| compound | space group | method | remark | energy of mixing from CoNi3 and FeNi3 in the I4/mmm structure [meV/atom] |
|---|---|---|---|---|
| Ni12CoFe3 | Amm2 | HISS | doubtful: it includes the strain energy of another functional's geometry | -1.842 |